[PBE] IrCu₂ in I4/mmm: DOS within ~0.2 eV of EF = 0.878 states/eV per atom, avg. Fermi velocity vF = 3.753 10⁵ m/s
[MACE-MPA-0 (machine-learned potential)] HfZr2SiS8 in P-4m2: minimum optical phonon frequency ω_min at the Γ point (imaginary modes negative) = -77.66 cm-1
[PBE] ZnHgSeTe in R3m, biaxial ε∥ = -1.5%, (10-10) plane: theoretical bandgap = 0.00 eV
[LDA] WNbCN in R3m (remark: doubtful: it includes the strain energy of another functional's geometry): E_form = -0.54 eV atom⁻¹
[SevenNet-0 (machine-learned potential)] double perovskite BYNO, biaxial ε∥ = -1.5%, (110) plane: E_strained − E_unstrained = 5.566 meV per atom, ⟨σ∥⟩ (tension positive) = -3.894 GPa
[LDA] rock-salt potassium chloride in Fm-3m: Voigt-Reuss-Hill Poisson ratio ν_VRH = 0.295, polycrystalline longitudinal sound velocity = 4.305 km s⁻¹, S-wave velocity of the polycrystalline material = 2.322 km s⁻¹, Debye temperature from elastic constants = 254.8 K [experiment: Poisson's ratio 0.278 (NaCl structure, polycrystal, 298 K, Voigt-Reuss-Hill average of single-crystal constants, from single-crystal elastic constants), longitudinal speed of sound 3.88 km/s (sylvite, isotropic polycrystal average), transverse speed of sound 2.182 km/s (rock salt, 298 K, Hill average from single-crystal elastic constants, ultrasonic pulse), Debye temperature 233 K (calorimetric, near 0 K, from T^3 law)]
[LDA] Cs₂PbSnBr₆ in Fm-3m: directional harmonic mean hole mass ⟨1/mh*⟩⁻¹ = 0.054 m0
[PBE] ZrTiGe2O8 in Immm: E_form = -2.34 eV atom⁻¹
[PET-OMat-S (machine-learned potential)] NaTiSSe in Pmm2, +3% (001) biaxial strain, out-of-plane dimension fixed: E_strained − E_unstrained = 10.75 meV per atom, ⟨σ∥⟩ (tension positive) = 2.008 GPa
[optB88-vdW] h-BN in P63/mmc, -1% biaxial strain in the (0001) plane: theoretical bandgap = 3.58 eV [experiment: unstrained BN (hexagonal, P63/mmc): band gap 6.4 eV (approximate)]
[rigid-ion Morse (force field)] GeSi₂O₆ in C222, biaxial ε∥ = -2.4%, (001) plane: E_strained − E_unstrained = 7.172 meV per atom, ⟨σ∥⟩ (tension positive) = -3.241 GPa
[PET-MAD-S 1.6 (machine-learned potential)] PdCoOS in R3m, +1% biaxial strain in the (11-20) plane: atomic volume = 12.8 Å3/atom
[LAK] Co2MoAl in Fm-3m: DOS within ~0.2 eV of EF = 0.536 states/eV per atom, avg. Fermi velocity vF = 3.021 10⁵ m/s, spin polarization around the Fermi energy = 97.43 %, maximum site-projected spin moment = 1.402 Bohr magnetons
[PET-OMAD-S (machine-learned potential)] Cd2Bi2S4IBr in Cm, +2.4% biaxial strain in the (001) plane: E_strained − E_unstrained = 5.499 meV per atom, ⟨σ∥⟩ (tension positive) = 1.396 GPa
[PBE] InNiO3 in P63/mmc: atomic volume = 11.4 Å3/atom
[PBE+D3] In₃AlP₃As in Aem2, uniaxial strain ε = +1% along [010]: theoretical minimum vertical band gap = 0.956 eV